DFT results

| Formula | Symmetry | Functional | Result |
|---|---|---|---|
| ReK2F6 | P-3m1 | r2SCAN meta-GGA | shear modulus μ 16.5 GPa; modulus of elasticity 42.6 GPa; Poisson's ratio 0.29; theoretical density 4.69 g/cc; modulus of hydrostatic compression 33.4 GPa; AU 0.14 |
| lime (CaO) | - | r2SCAN meta-GGA | electron density-of-states effective mass 1.3 m0; electron effective density of states (Nc) at 300 K 3.9e+19 per cm³; spacing of the two lowest CBs 4.41 eV; effective mass of holes 1.4 m0; mh* (DOS) 3.4 m0; effective density of states in the valence band at 300 K 1.6e+20 per cm³ |
| PbAg3Br2F6 | C2/m | r2SCAN meta-GGA | average atomic basin volume of silver from Bader analysis 18.9 Å^3; average atomic basin volume of lead from Bader analysis 13.5 Å^3; average atomic basin volume of bromine from Bader analysis 30.2 Å^3; average atomic basin volume of fluorine from Bader analysis 15.2 Å^3 |
| Ga2Ni2Y | I4/mmm | r2SCAN meta-GGA | interband contribution to ε2 at 0.5 eV 45; interband contribution to ε2 at 0.75 eV 39; interband contribution to ε2 at 1 eV 26; interband contribution to ε2 at 1.25 eV 15; interband contribution to ε2 at 1.5 eV 19; interband contribution to ε2 at 2 eV 13 |
| ScMnCsS3 | Cmcm | r2SCAN+rVV10 | mean Bader charge on cesium atoms 0.82 e; mean Bader charge on manganese atoms 1.12 e; mean Bader charge on scandium atoms 1.87 e; mean Bader charge on sulfur atoms -1.27 e |
| Ir2TaSc | P4/mmm | r2SCAN meta-GGA | density of states at the Fermi energy including spin-orbit interaction 0.68 per eV per atom; cohesion energy calculated with SO coupling 6.88 eV/atom |
| AlVGe | P4/nmm | r2SCAN meta-GGA | mean Bader charge on vanadium atoms 0.58 e; mean Bader charge on aluminum atoms 1.31 e; mean Bader charge on germanium atoms -1.89 e |
| Ca2LaRuO6 | P21/c | r2SCAN meta-GGA | electric field gradient (EFG) Vzz at calcium nuclei -3.14 ×10²¹ V/m²; asymmetry parameter of the electric field gradient at Ca 0.86; Ca quadrupolar coupling constant CQ (absolute value) 3.10 MHz; position of the highest-frequency peak in the calcium NQR spectrum 0.611 MHz; electric field gradient (EFG) Vzz at lanthanum nuclei -14.3 ×10²¹ V/m²; asymmetry parameter of the electric field gradient at La 0.59 |
| Ta3B2 | P4/mbm | r2SCAN meta-GGA | interband contribution to ε2 at 0.5 eV 33; interband contribution to ε2 at 0.75 eV 33; interband contribution to ε2 at 1 eV 30; interband contribution to ε2 at 1.25 eV 29; interband contribution to ε2 at 1.5 eV 25; interband contribution to ε2 at 2 eV 22 |
| Ti4BaO6 | Pmm2 | r2SCAN+U | shortest Ti–O distance 1.96 angstrom; shortest Ba–O distance 2.84 angstrom |
| CaHgPb | P63/mmc | r2SCAN meta-GGA | mean Bader charge on calcium atoms 1.40 e; mean Bader charge on mercury atoms -0.71 e; mean Bader charge on lead atoms -0.69 e |
| BiAg3S3 | R3c | r2SCAN meta-GGA | convex hull distance ΔE_hull 16 meV per atom; cohesion energy 3.04 eV/atom; theoretical density 6.54 g/cc; SOC-corrected formation energy -0.185 eV/atom |
| LaCa2Sb2 | P-3m1 | r2SCAN+rVV10 | DOS at the Fermi level 0.68 per eV per atom |
| Ni10YSr | Pmmm | r2SCAN meta-GGA | ρλ along the worst axis 14.9 ×10⁻¹⁶ Ω m²; degree of transport spin polarisation 15 % |
| cubic MnKCl3 | - | r2SCAN+U shifted to the HSE06 gap | long-wavelength refractive index 1.73; electronic part of the relative permittivity (εel) 2.98; refractive index at a wavelength of 589 nm 1.75; constringence 37; direct absorption onset at α = 1 μm⁻¹ 5.66 eV; calculated blueshift of the absorption onset from the bandgap 0.22 eV |
| Rb2Pb4O7 | P-1 | r2SCAN meta-GGA | electron effective mass me* along the a direction 0.60 m0; effective mass of electrons at an angle of 13° to [01−1] 0.81 m0; effective mass of electrons at an angle of 11° to [011] 1.8 m0 |